Within DFT (PBEsol), the band of the Si-O stretch of OH bonded to Si (mixed with the bend of OH bonded to Si; motion of the slab's own bonds; 7 modes per cell) at the reacting site before the step O-SiMe3* + Al2Me6 → O-Al2Me5* + SiMe4 (earlier: SiMe3(NMe2) binds at O-H and loses NMe2 as HNMe2) on low-cristobalite SiO2(101) (single-silanol coverage: 4.9 nm⁻²) (1.6 nm² cell) (remark: not checked against measurements; rough, from few k-points) is found to have a sum of the two in-plane components of the infrared intensity per cell of 800 km/mol.